Simulation summary

| Crystal | Symmetry | Case | Method | Remark | WF [eV] |
|---|---|---|---|---|---|
| B2 ErZn (110) surface | Pm-3m, no. 221 | 9.9 Å thick film | DFT (PBEsol) | doubtful: the run may have ended in a false, metastable or unconverged electronic or spin state | 3.35 |
| MnRhNiGa (110) surface | F-43m, no. 216 | 8.3 Å thick film | r2SCAN+rVV10 | - | 4.69 |